MnO2 (Fd-3m), (001) surface, 4.0 Å film | HSE06 (remark: not the ground state) | valence band maximum below the vacuum level 7.0 eV